{"formula": "MoPt6Ni5", "case": "(001) film, about 11 Å thick ({110} on the underlying tetragonal axes), with Pd for the outermost Ni", "xc": "optPBE-vdW", "work function [eV]": 5.35}